Calculated properties

Formula & Space group & Functional & Shear modulus G [GPa] & Tensile modulus [GPa] & experiment \\
\hline
α-lead fluoride & Pnma & r2SCAN+rVV10 & 18 & 50 & PbF2 (phase not stated): shear modulus = 22.4 GPa, Young's modulus = 59.8 GPa \\
BiSbTe2Se & R3m & DFT (r2SCAN) & 14 & 34 & - \\
C$_{2}$Hf$_{3}$MgN$_{2}$ & R-3m & DFT (r2SCAN) & 162 & 388 & - \\
lead aluminate & Ama2 & DFT (r2SCAN) & 41.3 & 105 & - \\
BiLu$_{7}$Mo$_{4}$O$_{24}$ & P1 & r2SCAN+U & 72 & 188 & - \\
YGaC3 & P6/mmm & DFT (r2SCAN) & 103 & 249 & - \\
rock-salt CsH & Fm-3m & DFT (r2SCAN) & 7 & 16 & - \\
americium monoxide & Fm-3m & DFT (r2SCAN) & 60 & 154 & - \\
Cu$_{3}$RbSe$_{2}$ & C2/m & r2SCAN+rVV10 & 18 & 48 & - \\
BeO$_{3}$Pd & R-3c & DFT (r2SCAN) & 114 & 293 & - \\
LiNaS$_{3}$ScSeY & R3m & DFT (r2SCAN) & 33 & 81 & - \\
Au$_{7}$Ga$_{3}$InO$_{14}$Rh$_{3}$ & P6$_{3}$ & DFT (r2SCAN) & 52 & 143 & - \\